First-principles data

Experiment gives InAs (F-43m) a defect level above the valence band of 20 meV (for Cd, acceptor) and a defect level above the valence band of 11 meV (for Cd, acceptor).
Task: estimate the DD-RSH-CAM result for a Cd-on-In substitution in InAs.
Answer: acceptor ionization energy (1-/0) 0.02 eV and (1-/0) CTL below the CBM 0.45 eV